When the reaction Ti(CH3CH(CH3)O)4* → TiO(CH3CH(CH3)O)3* + CH3CHCH3* on N/Ti-terminated TiN(100) is calculated with rev-vdW-DF2, the C-O distance in the transition state (breaking bond) is 2.09 Å, the magnitude of the transition state's imaginary frequency (rigid slab) is 420 cm-1, the net Bader charge on the adsorbate in the transition state is -1.08 e and the zero-point correction to the forward barrier is -0.14 eV.